First-principles data

| Crystal | Symmetry | Functional | Result |
|---|---|---|---|
| KCu5V3O13 | P-1 | DFT-r2SCAN | separation of the two highest valence bands in the VBM spin channel 0.01 eV |
| Rb$_3$ReBr$_2$F$_6$ | C2/m, monoclinic | DFT-r2SCAN | separation of the two highest valence bands in the VBM spin channel 0.01 eV; absolute energy difference between the majority- and minority-spin VBMs 0.14 eV |
| K$_3$USn$_2$S$_6$ | C2/m, monoclinic | r2SCAN+rVV10 | separation of the two highest valence bands in the VBM spin channel 0.11 eV |
| C$_{26}$H$_{28}$Cl$_2$CuN$_4$Se$_4$ | P$\bar{1}$, triclinic | r2SCAN+rVV10 | separation of the two highest valence bands in the VBM spin channel 0.00 eV |
| Ca$_2$HfMoO$_6$ | P2$_1$/c, monoclinic | r2SCAN+U | separation of the two highest valence bands in the VBM spin channel 0.00 eV |
| Cu$_2$MnO$_5$ | P$\bar{1}$, triclinic | r2SCAN+U | separation of the two highest valence bands in the VBM spin channel 0.07 eV |
| LiTlMnI$_4$ | I$\bar{4}$, tetragonal | r2SCAN+U+rVV10 | separation of the two highest valence bands in the VBM spin channel 0.25 eV |
| FeTe2O5Br | P21/c | r2SCAN+U+rVV10 | separation of the two highest valence bands in the VBM spin channel 0.00 eV |
| NiAl$_2$GeO$_6$ | R3, rhombohedral | r2SCAN+U | separation of the two highest valence bands in the VBM spin channel 0.00 eV |
| BaRu(BO3)2 | R-3c | DFT-r2SCAN | separation of the two highest valence bands in the VBM spin channel 0.62 eV |
| LaVO$_3$ | Imma, orthorhombic | r2SCAN+U | separation of the two highest valence bands in the VBM spin channel 0.00 eV |
| Li$_2$MgPuS$_4$ | P2/m, monoclinic | DFT-r2SCAN | separation of the two highest valence bands in the VBM spin channel 0.05 eV |